Calculated properties

α-Al2O3 in R-3c, Cl on O's site next to Ga on Al's site, charge -1 / r2SCAN (remark: such values missed their lab check, which had only other elements) / Al 2p binding energy shift relative to defect-free bulk in the initial-state approximation (single atom 2.4 Å from the defect centre): -0.49 eV / Al 2p binding energy shift relative to defect-free bulk in the initial-state approximation (single atom 2.6 Å from the defect centre): -0.46 eV / Al 2p binding energy shift relative to defect-free bulk in the initial-state approximation (single atom 3.2 Å from the defect centre): -0.17 eV / Al 2p binding energy shift relative to defect-free bulk in the initial-state approximation (single atom 3.4 Å from the defect centre): -0.60 eV